{"formula": "CuBiSrSe3", "sg": "P21/m, monoclinic", "case": "at 300 K", "xc": "r²SCAN+rVV10", "lattice contribution to the thermal conductivity along a within one grain of size 100 nm [W/m-K]": 0.71, "single-grain lattice thermal conductivity κl (b axis, 100 nm grain) [W/m-K]": 1.2, "lattice contribution to the thermal conductivity along c within one grain of size 100 nm [W/m-K]": 0.58}
{"formula": "ZrMgO3", "sg": "R3c, rhombohedral", "case": "at 600 K", "xc": "r2SCAN", "wavenumber below which vibrational modes carry 50% of the heat current [cm-1]": 80, "wavenumber below which vibrational modes carry 90% of the heat current [cm-1]": 192}